Ti (space group P63/mmc), migration of the Si interstitial | DFT-r2SCAN | magnetic moment of Si (in the lowest state) 0.0 μB | relaxation volume (in the lowest state) 18.3 Å³ | shortest Si-Ti distance (in the lowest state) 2.34 Å
V2AlC (space group P63/mmc), Si at the Al position | DFT-r2SCAN | magnetic moment of Si 0.0 μB | relaxation volume -3.3 Å³ | shortest Si-V distance 2.68 Å | shortest Si-Al distance 2.90 Å